Calculated properties

Crystal & Symmetry & Case & Theory & Electron effective mass [electron masses] \\
\hline
monoclinic Ge3Si3N8 & No. 6 & -3% biaxial strain in (001), no Poisson relaxation & PBE & 0.40 \\